Within HSE06, the neutral V_Ge defect in ordered Sn₀.₅Ge₀.₂₅Si₀.₂₅ in P6₃mc, hexagonal (calculated in a cell of 32 atoms) is found to have an average DOS within approximately ±0.4 eV of the Fermi level of 0.230 states/eV per atom. Within HSE12s, Rb₂LaOsO₆ in Fm3̄m, cubic is found to have an average DOS within approximately ±0.2 eV of the Fermi level of 0.408 states/eV per atom. Within PET-MAD-S 1.6 (machine-learned potential), Mg₆In₂N in Fm3̄m, cubic (remark: without LO-TO splitting) is found to have a highest-frequency Γ mode without LO–TO splitting of 442 cm-1. The (100) surface of IrO2 in P42/mnm (11.2 Å film) was studied in r2SCAN, where its workfunction equals 6.2 eV. A neutral B interstitial in Ba2MgPd4Sb3 in P-4m2 (30-atom cell) was studied in HSE06, where its average DOS within approximately ±0.4 eV of the Fermi level equals 0.319 states/eV per atom. Within HSE06, the Se_P defect in La₈As₃P₃N in R3̄m, rhombohedral (1-in-6 replacement) is found to have a ΔE_sub of -1.0 eV. The neutral V_Pb defect (4-fold site) in PbZnS₂ in P3m1, trigonal (calculated in a cell of 32 atoms) was studied in r²SCAN+D3(BJ) (remark: doubtful), where its total magnetization of the cell equals 0.444 Bohr magnetons and its largest local magnetic moment (spin contribution) equals 0.131 Bohr magnetons. A neutral Cd vacancy (site 3 of 3) in Cd3Zn4S4Se3 in R3m (42-atom cell, from the pure elements) was studied in MACE-MPA-0 (machine-learned potential), where its formation enthalpy equals 2.7 eV.